Calculated properties

When a neutral Ru vacancy in RuRh7 in Fm-3m (32-atom cell) is calculated with BLYP, the density of states N(E) averaged over approximately E_F ± 0.4 eV is 1.284 states/eV per atom.
We ran r2SCAN on TiAl3 in I4/mmm and found that its density of states N(E) averaged over approximately E_F ± 0.4 eV is 0.355 states/eV per atom.
When La2Y3ScTe6 in P-1 is calculated with PBEsol, the density of states N(E) averaged over approximately E_F ± 0.4 eV is 0.677 states/eV per atom.
When Zr2VCu3 in R-3m is calculated with optB88-vdW, the density of states N(E) averaged over approximately E_F ± 0.4 eV is 1.123 states/eV per atom, the near-E_F spin polarization is 0.72 % and the max. atomic spin moment m_s is 1.105 Bohr magnetons.
When a neutral Te-on-Au antisite in AuSn3Te4 in R3m (32-atom cell) is calculated with r2SCAN+SOC, the density of states N(E) averaged over approximately E_F ± 0.4 eV is 0.271 states/eV per atom.
We ran LDA (VWN) on a neutral Cu-on-Zn antisite in AuCu2Zn in P4/mmm (32-atom cell) and found that its density of states N(E) averaged over approximately E_F ± 0.4 eV is 0.301 states/eV per atom.
We ran MGGAC on Hf3P in I-4 and found that its density of states N(E) averaged over approximately E_F ± 0.4 eV is 0.556 states/eV per atom.
When Se-site Cl (Cl(Se)) (site 4 of 4) in VMo2NbSe8 in P-6m2, #187 (1 in every 24 substituted) is calculated with HSE06+D3(BJ) (remark: doubtful: the cells may be in different spin or electronic states, so their differences needn't come from the stated change), the density of states N(E) averaged over approximately E_F ± 0.4 eV is 0.158 states/eV per atom, the near-E_F spin polarization is -0.86 % and the net magnetic moment of the simulation cell (spin only) is 3.306 Bohr magnetons.
We ran PBEsol on S-site N (N(S)) in Sc4ZnS2 in P21/m, #11 (1 in every 8 substituted) and found that its density of states N(E) averaged over approximately E_F ± 0.4 eV is 0.638 states/eV per atom.
When Pd5Te2 in C2/m, #12 is calculated with HSE06, the density of states N(E) averaged over approximately E_F ± 0.4 eV is 0.404 states/eV per atom.
We ran optB88-vdW on Rb2WClI2Br3 in Fmm2, #42 and found that its density of states N(E) averaged over approximately E_F ± 0.4 eV is 0.819 states/eV per atom.
We ran HSE12 on Y4CuZn2Ga in R-3m, #166 and found that its density of states N(E) averaged over approximately E_F ± 0.4 eV is 0.561 states/eV per atom.
When Pb substituting for Sn (site 2 of 3) in VSn3S6Se2 in P2/m (1 in 6) is calculated with r2SCAN+D3(BJ), the density of states N(E) averaged over approximately E_F ± 0.4 eV is 0.321 states/eV per atom, the near-E_F spin polarization is 46.76 %, the net magnetic moment of the simulation cell (spin only) is 1.796 Bohr magnetons and the max. atomic spin moment m_s is 1.126 Bohr magnetons.
We ran HISS on O-site F (F(O)) in BaSrHfNbO6 in F-43m, #216 (1 in every 24 substituted) and found that its density of states N(E) averaged over approximately E_F ± 0.4 eV is 0.228 states/eV per atom.
When HfPt4Se10 in P-3m1, #164 is calculated with HISS, the density of states N(E) averaged over approximately E_F ± 0.4 eV is 0.052 states/eV per atom.
When O substituting for N (site 1 of 3) in Hf3Cr2C2N3 in R3m (1 in 12) is calculated with r2SCAN (remark: doubtful), the density of states N(E) averaged over approximately E_F ± 0.4 eV is 0.379 states/eV per atom, the near-E_F spin polarization is 5.34 %, the net magnetic moment of the simulation cell (spin only) is 8.72 Bohr magnetons and the max. atomic spin moment m_s is 2.573 Bohr magnetons.
When a neutral Ag vacancy (V(Ag)) (site 2 of 2) in PdAuAg6 in P-6m2, #187 (24-atom supercell) is calculated with PBEsol, the density of states N(E) averaged over approximately E_F ± 0.4 eV is 0.297 states/eV per atom.
When Mg7CuSi4 in Pm, #6 (dopants on mutually distant sites) is calculated with HSE06, the density of states N(E) averaged over approximately E_F ± 0.4 eV is 0.217 states/eV per atom.
We ran r2SCAN-L on Gd substituting for La in LaCoC in P42/mmc (1 in 8) and found that its density of states N(E) averaged over approximately E_F ± 0.4 eV is 0.672 states/eV per atom, its near-E_F spin polarization is -2.18 %, its net magnetic moment of the simulation cell (spin only) is 7.185 Bohr magnetons and its max. atomic spin moment m_s is 6.751 Bohr magnetons.
When InSb2Te2Se2 in P2/m, #10 is calculated with LDA, the density of states N(E) averaged over approximately E_F ± 0.4 eV is 0.353 states/eV per atom.
We ran r2SCAN on a neutral Sc vacancy (V(Sc)) (next to 1 In, 7 Pd and 6 Sc) in Sc6Pd5In in C2/m, #12 (24-atom supercell) and found that its density of states N(E) averaged over approximately E_F ± 0.4 eV is 0.670 states/eV per atom.
We ran BEEF-vdW on PtNiCu2 in I4/mmm, #139 and found that its density of states N(E) averaged over approximately E_F ± 0.4 eV is 1.339 states/eV per atom.
We ran LDA on Ru substituting for Ir (site 2 of 2) in Zr4MoIr3 in I4/mmm (1 in 12) and found that its density of states N(E) averaged over approximately E_F ± 0.4 eV is 0.507 states/eV per atom.
We ran r2SCAN+SOC on Pd5PtGe3 in Amm2, #38 and found that its density of states N(E) averaged over approximately E_F ± 0.4 eV is 0.233 states/eV per atom and its alloy formation enthalpy from the P-62m parent compounds Pt2Ge and Pd2Ge is -22.92 meV/atom.